DFT results

Compound  Space group  Functional  RPA underestimate of E_coh [eV/atom]
SrAl2Se4  Cccm  derived from diffusion Monte Carlo on cohesion (with LDA's fixed nodes) and from the RPA on formation and cohesion (on r2SCAN's orbitals)  0.18